First-principles data

Within r2SCAN ΔSCF on r2SCAN+rVV10 geometries, a C atom (in C5H5Ru; bonded to H, 2 C and Ru; one of 5 alike) of the adsorbed product of the step RuCp2 → Ru(C5H5)* + C5H5* on bare (100) face of TiN (coverage 0.86 per nm²) (remark: not checked against measurements; the product may have lower forms) is found to have a vacuum-referenced C 1s binding-energy shift (work function of the adsorbate-free surface added) vs. C bonded to H, 2 C and Ru in gas-phase bis(cyclopentadienyl)ruthenium of -2.54 eV, an initial-state part of the C 1s shift (relative to C bonded to H, 2 C and Ru in gaseous RuCp2, after adding the adsorbate-free surface's work function) of -0.48 eV and a final-state (screening) part of the C 1s shift (relative to C bonded to H, 2 C and Ru in gaseous RuCp2, after adding the adsorbate-free surface's work function) of -2.06 eV. Within CCSD(T)//ωB97X-D3(BJ), the gas-phase electron-impact dissociative ionization e + BH2(CF3) → BH2⁺ + CF3 + 2e (remark: not checked against measurements) is found to have an Eth (thermochemical, 0 K) of 12.63 eV. the intermediate in the aqueous cleavage of the Si-N bond of Si(OSiH3)2(OH)-NHSiH3 (a cluster model of silicon oxynitride) by HF with H3O⁺ (3 further explicit waters, etchant at 1 mol/L, its parts already together, associative path; at this point: adduct) was studied in B3LYP-D4/C-PCM, where its Si–N distance to the leaving group equals 1.968 Å, its new Si–F bond length equals 1.707 Å and its ∠(new ligand–central atom–leaving group) equals 178 deg. Within ωB97M-V//ωB97X-D3(BJ), the gas-phase release of a singly charged bromine cation from LaCl2Br⁺ to form LaCl2 (remark: not checked against measurements) is found to have a ΔE of dissociation at 0 K of 6.65 eV. The reaction Si-N + H2 → Si-H + H-N of one molecule with one Si-N bond in amorphous SiBCN containing 8 atomic percent hydrogen (modeled as Si28B24N54C8H10) (at the bond with the lowest transition state found) was studied in r2SCAN on r2SCAN+rVV10 geometries (remark: barely checked against measurements; the glass is a bond-switching model; this glass's gap and easiest reactions may be those of defects; probably about 0.2 eV too low, to judge by coupled cluster on molecules; the molecule may have easier ways to react), where its reaction barrier measured from the molecule's most stable state beside the bond equals 0.91 eV. the reaction Mo(CO)3(PH3)(g) + e⁻ → Mo(CO)2(PH3)(g) + CO⁺(g) + 2e⁻ was studied in PBE0-D3(BJ)//ωB97X-D3(BJ) (remark: not checked against measurements), where its Eth (thermochemical, 0 K) equals 16.06 eV. the gas-phase EI fragmentation pathway YCl2 + e⁻ → YCl + Cl⁺ + 2e⁻ was studied in CCSD(T)//ωB97X-D3(BJ) (remark: not checked against measurements), where its Eth (thermochemical, 0 K) equals 17.69 eV. Within transition-state theory on ωB97M-V//r2SCAN+rVV10, the reaction O-H* + AlCl3 → O-AlCl2* + HCl on methyl-functionalized amorphous SiO2 (model of SiOCH) with 2.8 Si-CH3/nm² and 1.4 OH/nm² (1.45 nm² cell, gas at 10 Pa) (remark: not checked against measurements; one patch of a glass that a learned potential made; the slab may have a lower form) is found to have a −kB d ln k_des/d(1/T) of the gaseous product at 250 °C of 0.37 eV and a base-10 logarithm of the product desorption rate constant in s⁻¹ at 250 °C of 12.0. m-phase Hf0.75Zr0.25O2 (P21/c), uncompensated V_O site fraction 1.56% (stress-free, one quasi-random Hf24Zr8O63 cell) was studied in r2SCAN (remark: not checked against measurements), where its total energy relative to the ferroelectric orthorhombic phase (Pca21) equals -51.9 meV per formula unit. A vacancy of Si next to interstitial F in 4H-SiC in P63mc (4H polytype, charge -1, spin 1, on the hexagonal site of Si, about Cs symmetry, nucleus: Si with 4 C at 1.81 to 1.91 Å, 1.81 Å from the atom with the most spin, mean of 2 alike) was studied in r2SCAN on HSE06 geometries, where its spin density integrated over the atom's Voronoi cell equals 0.003 electrons. gaseous AsH2 was studied in PBE0-D3(BJ), where its As-H bond distance, center to ligand equals 1.523 Å, its intrinsic atomic orbital charge on the central As equals 0.02 e and its net atomic charge of the central arsenic atom by Bader partitioning equals 0.55 e. Within rev-vdW-DF2, SiH2Cl2 on clean Mo(110) (coverage 0.89 per nm², intact) (remark: at best metastable, as a reacted form is lower in r2SCAN+rVV10) is found to have a shortest Si-Mo bond length between adsorbate and surface of 2.50 Å. a regular Ga-O bond near the interface of amorphous Al2O3 on β-Ga2O3(-201) (1.8 Å into the β-Ga2O3 from interface 1, total charge 0, reaction: Ga-O + H2 → Ga-H + H-O) was studied in r2SCAN+rVV10 (remark: one path at one site in one model; an end point may not be fully relaxed; not checked against measurements), where its apparent reaction barrier measured from the isolated neutral site and gaseous H2 equals 3.22 eV. Rh(Me-amd) adsorbed on Rh(111) (Me-amd: N,N'-dimethylacetamidinate) was studied in RPBE//rev-vdW-DF2 (remark: the same calculation in rev-vdW-DF2 missed its lab check), where its formation energy ΔEf with respect to solid rhodium and gaseous CH4, NH3 and H2 equals 6.65 eV. Within r2SCAN+rVV10 with PBEsol's Born charges and ε∞, anatase TiO2:Si (1 Si_Ti per 8 f.u.) ((101) film at 0% biaxial strain, space group P-42m, the ideal anatase cell's axes, single domain at 0 K and fixed strain) (remark: this method missed its lab check) is found to have an average static dielectric constant of 36.6, an out-of-plane ε(0) of 40.4, an εs along a of 43.0, a b-axis static k value of 43.0 and a static dielectric constant along c of 23.9. substitutional rhodium on an tantalum site in a-TaN (mean over sites) was studied in PBEsol on r2SCAN geometries (remark: not checked against measurements; a learned potential made the glass; only 2 sites gave a value; sites were chosen for an easy hop of the host's atom), where its E_bind to an adjacent Ta vacancy (> 0 for attraction) equals -0.50 eV and its activation energy offset from tantalum self-diffusion by vacancy hopping (migration energy difference minus vacancy binding energy) equals -0.77 eV. Within r2SCAN+rVV10, C on Se's site beside a vacancy of Se in the same plane in free-standing monolayer 2H-WSe2 (remark: such values missed their lab check) is found to have a (2−/−) charge transition level above the VBM of 1.94 eV, a (2−/−) charge transition level below the CBM of -0.24 eV and a (-1/-2) charge transition level relative to the vacuum level of -3.40 eV. The reaction Hf(OtBu)4 → C16H35HfO4* + H* (by C-H scission; Hf(OtBu)4 = tetrakis(tert-butoxo)hafnium) at a full inhibitor layer of butanal (bound by butanal → C4H7O* + ½ H2; 3.8 per nm²), less one molecule per cell, on clean Ru(0001) (1.57 nm² cell, gas at 10 Pa) was studied in transition-state theory on rev-vdW-DF2//r2SCAN+rVV10 (remark: not checked against measurements; with estimated vibrations), where its activation energy for reaction out of the adsorbed state from the Arrhenius equation at 250 °C equals 0.81 eV, its log10 of the first-order rate constant for reaction of the adsorbed species, in s⁻¹, at 250 °C equals 3.6, its log10 of the backward rate constant (s⁻¹) at 250 °C equals 6.7 and its log10 of the probability of reaction per gas-surface collision at 250 °C equals -8.7. the elementary step *SiH3N(C(CH3)(NCH(CH3)2))(CH(CH3)2) → *iPr-amd + *SiH3 on NiSi(111) (Ni/Si-terminated) (iPr-amd: N,N'-diisopropylacetamidinate) was studied in rev-vdW-DF2, where its nitrogen-silicon distance in the activated complex (bond being broken) equals 2.31 Å, its imaginary frequency of the transition state (magnitude, rigid slab) equals 157 1/cm, its total net Bader charge of the adsorbed species in the TS geometry equals -0.62 e and its ZPE correction to the forward barrier equals -0.08 eV. Within optB88-vdW//rev-vdW-DF2, dissociation of adsorbed CH2NH into CH2N* and H* on Si-terminated NiSi2(111) (remark: not checked against measurements) is found to have a reaction energy with each species adsorbed separately of 0.25 eV. Within scalar-relativistic r2SCAN, an isolated neutral Zn–I atom pair (lowest electronic state found, spin-unrestricted) is found to have a Nα − Nβ at R = 0.3 Å of 1, a Nα − Nβ at R = 0.35 Å of 1, a Nα − Nβ at R = 0.4 Å of 1, a Nα − Nβ at R = 0.45 Å of 3, a Nα − Nβ at R = 0.5 Å of 3 and a Nα − Nβ at R = 0.6 Å of 1. ZnO (P63mc) with Sb on 2.08% of the Zn sites (8.8×10²⁰ cm⁻³) (periodic array of neutral dopants, at the undoped r2SCAN lattice, site symmetry 3m, no spin-orbit coupling) was studied in r2SCAN (remark: not checked against measurements; another form is close in energy, and other methods may prefer it), where its EF relative to the CB edge (undoped host, equal number of excess electrons, jellium countercharge) equals 1.064 eV. Within ωB97M-V//ωB97X-D3(BJ), the gas-phase dissociation SnEt3Cl⁻ → SnEt2Cl⁻ + C2H5 (remark: not checked against measurements) is found to have a ΔE of dissociation at 0 K of 0.63 eV. Mo(CO)6 adsorbed on a full inhibitor layer of methanethiol (bound by MeSH + OH* → CH3S* + H2O; 4.5 per nm²) on non-crystalline Al2O3 with 7.2 surface OH groups per square nanometer (1.11 nm² cell, gas at 10 Pa) was studied in transition-state theory on HSE06-D3(BJ)//r2SCAN+rVV10 (remark: not checked against measurements; one patch of a glass that a learned potential made; the slab has a lower form; with estimated vibrations), where its log10 of the equilibrium fractional coverage by the intact molecule at 250 °C, ignoring reactions equals -5.8.